Within DFT-r2SCAN, Nb3CoAl3Ge2 (space group P-62m) is found to have a quadrupole coupling size (Co) of 29.7 MHz, a highest NQR line (Co) of 6.37 MHz, a field gradient Vzz (Al) of -1.79 ×10²¹ V/m², a field gradient's asymmetry (Al) of 0.13, a quadrupole coupling size (Al) of 6.35 MHz and a highest NQR line (Al) of 1.90 MHz.

TiCrRuGa (space group F-43m) was studied in DFT-r2SCAN, where its elastic constant (C11) equals 281 GPa, its elastic constant (C12) equals 131 GPa and its elastic constant (C44) equals 125 GPa.

Mg4MnO5 (space group C2/m) was studied in DFT-HSE06, where its sizes of the largest moments within atomic spheres (Mn) equals 4.22 μB.

Within DFT-r2SCAN, CaRh6In5 (space group Cmmm) is found to have a unscreened plasma energy of free electrons of 3.91 eV, a least unscreened plasma energy over polarisations of 3.56 eV, a lowest plasmon of 12.64 eV, a sunlight absorbed by an opaque piece of 46 %, a daylight through a 10 nm film of 27 % and a width of hyperbolic range of 0.00 eV.

Within DFT-r2SCAN, ordered Ba0.5Sr0.5 (space group Cmmm) is found to have a log moment slope with log volume of 0.21 and a hydrostatic bulk modulus of 10.2 GPa.

Y2HgOsO8 (space group Cmmm) was studied in r2SCAN + spin-orbit coupling, where its valence spin splitting equals 0.00 meV, its valence spin splitting coefficient α equals 0.00 eV Å, its conduction spin splitting equals 0.00 meV and its conduction spin splitting coefficient α equals 0.00 eV Å.

Within r2SCAN+U, CaFeGaO4 (space group Cmcm) is found to have an electrons per atom (filled shells, Fe 3d) of 5.7, a band centre from the valence band top (filled shells, Fe 3d) of -5.03 eV, an electrons per atom (filled shells, Ga 4s) of 0.5, a band centre from the valence band top (filled shells, Ga 4s) of -5.21 eV, an electrons per atom (filled shells, Ga 4p) of 0.8 and a band centre from the valence band top (filled shells, Ga 4p) of -3.18 eV.

Within r2SCAN + spin-orbit coupling, Ba2YBiO6 (space group C2/m) is found to have a valence spin splitting of 0.00 meV, a valence spin splitting coefficient α of 0.00 eV Å, a conduction spin splitting of 0.00 meV and a conduction spin splitting coefficient α of 0.00 eV Å.

InGa2Sn2 (space group I4/mmm) was studied in DFT-r2SCAN, where its absorption of a small sphere in water (400 to 700 nm) equals 6.3 μm²/μm³ and its absorption of a small sphere in water (700 to 1350 nm) equals 2.3 μm²/μm³.

HfTiAl (space group P63/mmc) was studied in DFT-r2SCAN, where its field gradient Vzz (Hf) equals -1.91 ×10²¹ V/m², its field gradient's asymmetry (Hf) equals 0.00, its quadrupole coupling size (Hf) equals 155 MHz, its highest NQR line (Hf) equals 33.3 MHz, its field gradient Vzz (Ti) equals 4.17 ×10²¹ V/m² and its field gradient's asymmetry (Ti) equals 0.00.

Within r2SCAN+rVV10, La4AsN2Te2 (space group C2/m) is found to have a formation energy of -1.74 eV per atom.

LiMgAlH6 (space group P42nm) was studied in r2SCAN shifted to the HSE06 gap, where its onset of direct absorption at 1 per μm equals 5.44 eV, its calculated onset above band gap equals 0.68 eV, its onset of direct absorption at 10 per μm equals 5.70 eV, its direct absorption at 589 nm equals 0.00 per μm and its efficiency of an ideal solar cell 0.5 μm thick by direct absorption equals 0.0 %.